| compound | symmetry | case | functional | remark | result | measured |
|---|---|---|---|---|---|---|
| Ni7Ge | Fm-3m | +3.6% biaxial strain in the (001) plane, other dimensions held | r²SCAN | - | density of states within about 0.2 eV of the Fermi level 0.827 states/eV per atom; spin polarisation near the Fermi level -58.79 %; largest spin moment on one atom 0.868 μB; energy relative to the unstrained cell 35.88 meV/atom; mean in-plane stress, positive in tension 13.48 GPa | - |
| PtAlSi | P4/nmm, tetragonal | - | HSE03+SOC | - | theoretical band gap 0.00 eV | - |
| Nb2Fe | I4/mcm, tetragonal | - | MACE-MPA-0 (machine-learned potential) | without LO-TO splitting | highest zone-center phonon frequency 256 cm-1 | - |
| CaGa2Si2 | P63/mmc | - | GGA-PBEsol | - | resistivity from phonons at 300 K (in the basal plane) 36.61 μΩ cm; resistivity from phonons at 300 K (along c) 44.12 μΩ cm; electron-phonon coupling constant λ 0.860; electrons' mean free path at 300 K 4.742 nm | - |
| ordered KAuSe0.5Te0.25S0.25 | Imm2, orthorhombic | - | GGA-PBEsol | - | hole mass (harmonic mean over directions) 0.696 m_e | - |
| ordered GaP0.8Sb0.2 | R3m, rhombohedral | - | HISS | - | theoretical smallest direct gap 0.923 eV | - |
| SrMnGe | P4/nmm | +2% uniaxial strain along [001], other dimensions held | WC | - | theoretical band gap 0.00 eV | - |
| WAs2 | P63/mmc | - | r²SCAN | - | density 9.590 g/cm³; mean distance to the nearest neighbour 2.458 Å; lattice constant a 3.503 Å; lattice constant c 10.88 Å; mean distance from the W site to its 6 nearest neighbours 2.521 Å | - |
| HfWSe2Te2 | P-6m2 | - | r²SCAN+rVV10 | - | lowest optical phonon at the zone centre (negative if imaginary) 18.27 cm⁻¹ | - |
| ordered Ga0.5Al0.5P0.75As0.25 | P3m1, trigonal | - | r²SCAN | - | density 3.570 g/cm³; mean distance to the nearest neighbour 2.380 Å; lattice constant a 3.891 Å; lattice constant c 12.82 Å; mean distance from the As site to its 4 nearest neighbours 2.428 Å | - |
| ordered Ga0.25Al0.75 | C2/m, monoclinic | - | vdW-DF | - | density of states within about 0.2 eV of the Fermi level 0.421 states/eV per atom; mean Fermi velocity 12.19 10⁵ m/s; Drude plasma energy (mean over directions) 11.09 eV; resistivity times mean free path, ρλ (mean over directions) 5.946 10⁻¹⁶ Ω m² | - |
| ordered BaCaSi0.5Ge0.5Se4 | Pm, monoclinic | - | GGA-PBEsol | - | formation energy -1.35 eV/atom | - |
| Ag4Br3I | Pm-3m | - | HSE | - | volume 25.9 Å³/atom | - |
| Nb2N2SO | P-1, triclinic | - | evGW@r²SCAN | - | theoretical band gap 1.02 eV | - |
| wurtzite BeO | P6_3mc, hexagonal | - | PET-OMAD-S+D3(BJ) (machine-learned potential) | without LO-TO splitting | highest zone-center phonon frequency 876 cm-1 | highest zone-centre phonon = 1097 cm⁻¹ (bromellite, Raman) |
| Y2S3 | C2/m, monoclinic | using the Sc2S3 cell parameters | TM | - | theoretical band gap 0.89 eV | unstrained Y2S3 (monoclinic, P21/m): band gap = 2.58 eV |